Computed values

Within r2SCAN+rVV10, Sr2LaAgSe4 [No. 10] is found to have a V/N of 28.4 Å³ per atom.
Within r2SCAN+rVV10, LiGeVTe3 [No. 11] is found to have a V/N of 25.3 Å³ per atom.